{"compound": "NaBeF3", "space_group": "Pnma", "method": "r2SCAN+rVV10", "atomic volume [A^3/atom]": 11.8}
{"compound": "Mn2PtGa2", "space_group": "R-3m", "method": "r2SCAN+rVV10", "calculated VBM–CBM gap [eV]": 0.00}
{"compound": "CsTbZnSe3", "space_group": "Cmcm", "method": "HSEsol", "formation enthalpy [eV atom⁻¹]": -1.63}
{"compound": "FeHfTaO6", "space_group": "P-421m", "method": "GGA-PBE", "formation enthalpy [eV atom⁻¹]": -2.57}
{"compound": "CsCl-type CsH", "space_group": "Pm-3m", "method": "r²SCAN", "electronic dielectric permittivity εel (r2SCAN meta-GGA)": 3.36}
{"compound": "LiCuO", "space_group": "P4/mmm", "method": "HSE", "calculated VBM–CBM gap [eV]": 0.36}
{"compound": "TlCdICl2", "space_group": "Pnma", "method": "r²SCAN", "density ρ [g cm⁻³]": 5.62, "energy relative to the most stable decomposition products [meV per atom]": 6, "cohesive energy per atom [eV atom⁻¹]": 2.53}
{"compound": "TlAgSe", "space_group": "P4/nmm", "method": "HSE", "calculated VBM–CBM gap [eV]": 0.83}